Computed values

According to PBEsol, sulfur replacing bromine (S_Br) (next to 6 K) in Br3 Cs1 K2 (P-3m1, no. 164) (1-in-12 replacement) has a calculated widest gap near the Fermi level of 3.124 eV and a calculated gap between filled and empty levels of 0.316 eV. According to PET-OMAD-S+D3(BJ) (machine-learned potential), chlorine replacing sulfur (Cl_S) (next to 4 Cd) in Cd4 Mg1 S2 Se3 (Cm, no. 8) (1-in-6 replacement) has a substitution energy of 0.3 eV. According to r2SCAN, a neutral interstitial carbon atom (C_i) in As4 Rh6 Sr1 (P-6m2, no. 187) (pure-element reservoirs, 33-atom supercell) has a formation energy of 3.5 eV. According to r2SCAN, S substituting for O in Cs3AuO (P63/mmc) (1 in 6) has a lattice constant a of 7.904 Å, a lattice constant c of 7.433 Å, a mean distance from the doped site to its 6 nearest neighbours of 3.252 Å and a change in volume per atom of 5.881 %. At the PBEsol level, HfW2RuO8 (Cmm2) shows a density of states within about 0.4 eV of the Fermi level of 0.329 states/eV per atom, a shear modulus (Hill average) of 106.8 GPa, a Young's modulus (Hill average) of 281.4 GPa, a Poisson's ratio (Hill average) of 0.318, a longitudinal speed of sound in a polycrystal of 6.487 km/s and a transverse speed of sound in a polycrystal of 3.354 km/s. At the r²SCAN+SOC level, germanium replacing carbon (Ge_C) (site 4 of 4) in C4 Nb1 Ta7 (P3m1, no. 156) (1-in-16 replacement) shows a calculated gap between filled and empty levels of 0.000 eV. According to r2SCAN, the (100) surface of Sr4CaS5 (I4/mmm) (6.3 Å film) has a calculated band gap of 1.7 eV. At the PBEsol level, germanium replacing indium (Ge_In) in In2 P1 Pt8 (Cmmm, no. 65) (1-in-6 replacement) shows a substitution energy of 0.5 eV.